Task: estimate the r²SCAN result for Ba₂NiSi₃ (space group Fmmm).
Answer: number of 5p electrons per barium atom in filled states 6.0, barycentre of the filled part of the Ba 5p band referenced to the Fermi energy -13.45 eV, number of 3d electrons per nickel atom in filled states 9.0, barycentre of the filled part of the Ni 3d band referenced to the Fermi energy -1.53 eV, number of 3p electrons per silicon atom in filled states 3.4 and barycentre of the filled part of the Si 3p band referenced to the Fermi energy -2.51 eV

Task: estimate the r2SCAN+rVV10 result for HgGaCl₄ (space group P1̄).
Answer: calculated minimum direct energy gap 3.29 eV and calculated electronic band gap E_g with SOC included 3.15 eV

Task: estimate the r²SCAN result for La₂RuIr₃ (space group P6₃/mmc).
Answer: elastic tensor component C11 279 GPa, elastic tensor component C12 133 GPa, elastic tensor component C13 127 GPa, elastic tensor component C33 262 GPa and elastic tensor component C44 41.1 GPa

Q: What does r2SCAN+rVV10 give for Ac₂GeTe (space group R3̄m)?
A: The Ac 6d projected DOS at the Fermi level (states/eV per Ac atom) is 0.034, the Ac 5f projected DOS at the Fermi level (states/eV per Ac atom) is 0.011, the Ge 4s projected DOS at the Fermi level (states/eV per Ge atom) is 0.00, the Ge 4p projected DOS at the Fermi level (states/eV per Ge atom) is 0.088, the Te 5s projected DOS at the Fermi level (states/eV per Te atom) is 0.00 and the Te 5p projected DOS at the Fermi level (states/eV per Te atom) is 0.017.

Q: What does r2SCAN shifted to the HSE06 gap give for HgHfGeO5 (space group C2/c)?
A: The n(589 nm) at 23° from the a axis is 1.91, the principal refractive index at 589 nm (axis inclined 50° to c) is 1.94 and the index of refraction for b-polarized light (589 nm) is 2.08.

Q: What does r²SCAN give for α-moly disilicide?
A: The electric field gradient V_zz at Mo is -6.74 ×10²¹ V/m², the EFG asymmetry parameter η at the Mo site is 0.00, the magnitude of the Mo quadrupole coupling constant is 3.58 MHz, the highest pure quadrupole resonance frequency of molybdenum is 1.08 MHz, the electric field gradient V_zz at Si is -1.21 ×10²¹ V/m² and the EFG asymmetry parameter η at the Si site is 0.00.

Task: estimate the r²SCAN result for Pr₂MgGe₂ (space group P4/mbm).
Answer: number of 5d electrons per praseodymium atom in filled states 2.3, barycentre of the filled part of the Pr 5d band referenced to the Fermi energy -1.83 eV, number of 4s electrons per germanium atom in filled states 1.4, barycentre of the filled part of the Ge 4s band referenced to the Fermi energy -8.34 eV, number of 4p electrons per germanium atom in filled states 3.1 and barycentre of the filled part of the Ge 4p band referenced to the Fermi energy -2.22 eV

Q: What does r²SCAN give for NaAmS₂ (space group R3̄m)?
A: The average Bader volume of Na is 9.5 Å^3, the average Bader volume of Am is 20.1 Å^3 and the average Bader volume of S is 32.5 Å^3.